Simulation summary

N4 O8 Zr7 (P-1) by DFT (r2SCAN) => bulk modulus K 186 GPa
As2 Au4 Sr1 (P4_2/mnm) by hybrid DFT (HSE06) => theoretical band gap in the presence of spin-orbit coupling 0.00 eV
C1 Ga1 V2 (R3m) by DFT (r2SCAN) => E_form -0.57 eV per atom
Ge1 I8 Li6 (Fm-3m) by r2SCAN+rVV10 shifted to the HSE06 gap => long-wavelength refractive index 2.19, electronic dielectric constant 4.80, n at 589 nm 2.30, constringence 14, direct optical absorption onset E_onset at 1 μm⁻¹ 3.64 eV, theoretical absorption onset energy minus bandgap 0.33 eV